First-principles data

crystal  symmetry  system  method  remark  result
monoclinic zirconium oxide  P21/c, no. 14  N_O-v_O complex  PBE0  N_O–v_O(+6) may not be converged  charge-state transition level (+6/+4) referenced to the VBM 1.66 eV
Sr2Si2Se5  P21/c  Sb on Se's site, site 4e at 0.09 0.08 0.94  r²SCAN+rVV10 with HSE06 band edges  -  charge-state transition level (+1/0) referenced to the VBM 1.06 eV; donor ionization energy (+1/0) 1.79 eV; acceptor ionization energy (0/-1) 1.29 eV; charge-state transition level (0/-1) under the CBM 1.56 eV
MgO (magnesia)  Fm-3m, no. 225  F_O center  PBE0  at or just beyond a band edge in HSE06  charge-state transition level (+1/-1) referenced to the VBM 7.25 eV; charge-state transition level (+1/-1) under the CBM 0.03 eV
Ge4Se9  Pca21, no. 29  N_Se center, Wyckoff site 4a, x = 0.18, y = 0.54, z = 0.81  r²SCAN+rVV10 with HSE06 band edges  -  charge-state transition level (+1/-1) referenced to the VBM 0.62 eV; charge-state transition level (+1/-1) under the CBM 1.66 eV
ordered Sc0.5Al0.5N  Pmc21, no. 26  O_N center, 2b (0.5, 0.36, 0.1)  r²SCAN with HSE06 band edges  -  charge-state transition level (+1/0) referenced to the VBM 3.50 eV; donor ionization energy (+1/0) 0.72 eV
Au2O3 (digold trioxide)  Fdd2, no. 43  F_O center, Wyckoff site 8a, x = 0, y = 0, z = 0.06  r²SCAN with HSE06 band edges  -  charge-state transition level (+1/0) referenced to the VBM 1.52 eV; donor ionization energy (+1/0) 0.99 eV; acceptor ionization energy (0/-1) 2.06 eV; charge-state transition level (0/-1) under the CBM 0.46 eV
Be2Si2As3P  C2  Nb on Si's site  DFT-HSE06  -  charge-state transition level (+1/0) referenced to the VBM 0.33 eV; donor ionization energy (+1/0) 1.27 eV; acceptor ionization energy (0/-1) 1.20 eV; charge-state transition level (0/-1) under the CBM 0.41 eV
Zr2ON2  P1, no. 1  N_O center, Wyckoff site 1a, x = 0.29, y = 0.3, z = 0.82  DD-RSH-CAM  further charges may be stable  acceptor ionization energy (0/-1) 0.34 eV; charge-state transition level (0/-1) under the CBM 2.60 eV